compound; space group; expt.; theory; static dielectric constant
copper tantalum oxide Cu₃Ta₇O₁₉; P6₃/m, no. 176; -; r²SCANh; 49
La₂GeP₂O₂; P-4m2, no. 115; -; r²SCANh; 20
tungsten selenide WSe₂; P6₃/mmc, no. 194; static permittivity 16 (in the basal plane); HSE06+D3; 12
SnTiCu₂Na₄O₈; P-1, no. 2; -; r²SCAN+U, with HSE06's ε∞; 15
Ca₇C₃N₆F₈; R-3m, no. 166; -; r²SCANh; 7
ordered K₀.₂₅Na₂.₇₅AlF₆; R3, no. 146; -; DFT (r2SCAN); 7
tungsten oxide WO₃; P2₁/c, no. 14; WO3 (monoclinic, P21/c): static permittivity 1000 (298 K, approximate value); r²SCANh; 30
lanthanum beryllium oxide La₂BeO₄; Pnma, no. 62; -; DFT (r2SCAN); 15
copper vanadium oxide Cu₅V₂O₁₀; P2₁/c, no. 14; -; r²SCAN+U, with HSE06's ε∞; 12
ordered Hf₀.₇₅Zr₀.₂₅O₂; Pnnn, no. 48; -; DFT (r2SCAN); 94
ordered Hf₀.₅Ti₀.₅O₂; I4₁/amd, no. 141; Hf0.5Ti0.5O2 (Pbcn): static permittivity 33.3 (ceramic, quenched (high) form); PBE0; 23
thulium yttrium actinium oxide TmY₇Ac₈O₂₄; P1, no. 1; -; DFT (r2SCAN); 29
KNbO3; R-3; KNbO3 (Amm2): static permittivity 700 (293 K, approximate value); r²SCANh; 11
NaGeBO3; P63; -; hybrid DFT (HSE06); 5
CaB₂O₄(I); -; -; DFT (r2SCAN); 7
MgPb₄SeS₄; C2/m, no. 12; -; r²SCAN+rVV10; 76
LuCaB₃O₇; Cmm2, no. 35; -; DFT (r2SCAN); 9
SrB₂O₄; R-3c, no. 167; -; r²SCAN+rVV10; 7
ilmenite NbNaO₃; -; NbNaO3 (perovskite, Pbcm): static permittivity 350; DFT (r2SCAN); 14
scandium tantalum oxide ScTaO₄; I4₁/a, no. 88; -; DFT (r2SCAN); 46
niobium vanadium oxide Nb₃V₅O₂₀; P1, no. 1; -; r²SCAN+U; 44
SrS₂O₆; R-3, no. 148; -; DFT (r2SCAN); 23
BOF; Pbca; -; DFT (r2SCAN); 4
calcium magnesium phosphide CaMg₂P₂; P-3m1, no. 164; -; r²SCANh; 13